Simulation summary

crystal, symmetry, case, functional, remark, highest zone-center phonon [cm⁻¹]
Ba₂CaS₄Sr, P2/m, uniaxial [100] strain of +0.75%, HSE06, without LO-TO splitting, 250
F₅InSn, Immm, "+1.5% (001) biaxial strain, out-of-plane dimension fixed", r2SCAN, without LO-TO splitting, 574
AsNiS₄, C2/m, -, r2SCAN+rVV10, without LO-TO splitting, 373
titanite-type CaGe₂O₅, C2/c, uniaxial [010] strain of -2%, PBEsol, without LO-TO splitting, 850
Be2ZnCdS4, Pm, -, r2SCAN, without LO-TO splitting, 573
ordered Cs₀.₅Li₀.₅I, P4/nmm, uniaxial [001] strain of -3%, GAM, without LO-TO splitting, 332
Br₄Cs₂InK, P2/m, pressurized to 1.5 GPa, PBEsol, without LO-TO splitting, 132
Rh₅Ti, Cmmm, pressurized to 5 GPa, HSE06, without LO-TO splitting, 280
Ag₂Al₂La, I4/mmm, pressurized to 6 GPa, LDA, without LO-TO splitting, 391
BaCaGe₂Zn₂, P3̄m1, -, PET-OMat-S (machine-learned potential), without LO-TO splitting, 200
CuGe2As3, Imm2, -, PET-MAD-S 1.6 (machine-learned potential), without LO-TO splitting, 267
B2 InRh, -, "biaxial ε∥ = -2%, (001) plane", SevenNet-0 (machine-learned potential), without LO-TO splitting, 162
P₄Se₃, Pnma, at the lattice parameters of As₄Se₃, rVV10, without LO-TO splitting, 451
As₃BiIn₄, P4̄3m, -, r2SCAN, without LO-TO splitting, 198
ordered Cd₀.₅Mg₀.₅Se, Pmc2₁, -, SG4, without LO-TO splitting, 285
BIn₂P₃, I4̄m2, -, PBEsol, without LO-TO splitting, 603
GaRuSr₂, R3m, pressurized to 4.5 GPa, PBEsol, without LO-TO splitting, 269
CrMoNi₈, P4/m, -, MACE-MPA-0 (machine-learned potential), without LO-TO splitting, 242
BiNaSeTe, R3m, -, vdW-DF-C09, without LO-TO splitting, 165
Cl₂K, I4/mmm, at the lattice parameters of RbCl₂, PBEsol, without LO-TO splitting, 380
La2TiNbGe2, P-4m2, -1% biaxial strain in the (001) plane, r2SCAN, without LO-TO splitting, 274
HI₂Na, I4/mcm, -, PBEsol, without LO-TO splitting, 896
Al₂B, P3̄m1, at the lattice parameters of Al₂C, BEEF-vdW, without LO-TO splitting, 640
MgAg2SnSe4, P-42m, -, PET-MAD-S 1.6 (machine-learned potential), without LO-TO splitting, 294